Simulation summary

Task: estimate the r²SCAN+D3(BJ) result for gray As in R-3m, #166 (+2.4% equibiaxial strain in (0001)) (remark: without LO-TO splitting).
Answer: highest Γ-point phonon frequency 242 cm⁻¹
When unstrained As (R-3m) is measured, the highest zone-centre phonon is 257 cm⁻¹ (A1g mode, crystalline As, Raman spectroscopy).